Simulation summary

- Ga₃NSb₂ (100) (space group I-4m2, #119), 3.9 Å film: DFT-PBEsol mean NN distance 2.247 Å, separation of the film's two opposite outermost atomic planes 4.268 Å, smallest interatomic separation 1.839 Å
- Cd3HgS2Se2 (space group Cm), (010) surface, 8.6 Å film: DFT-PBE mean NN distance 2.555 Å, separation of the film's two opposite outermost atomic planes 7.030 Å, smallest interatomic separation 2.478 Å
- alpha-molybdenum diboride (11-20), 6.0 Å film: DFT-r2SCAN mean NN distance 1.930 Å, separation of the film's two opposite outermost atomic planes 4.635 Å, smallest interatomic separation 1.681 Å
- MoW, slab cut parallel to the (001) plane, about 9 Å thick ({110} on the underlying cubic axes), with Nb for the outermost Mo: DFT-PBE mean NN distance 2.690 Å, thickness between the outermost atoms 6.862 Å, minimum distance d_min from a substitution site to any atom in the rest of the slab 2.752 Å